[r2SCAN meta-GGA] W2TiSiC4 in P3m1, +2% biaxial strain parallel to (0001), zero out-of-plane strain (remark: without LO-TO splitting): maximum zone-center phonon frequency (no LO-TO splitting) = 673 cm-1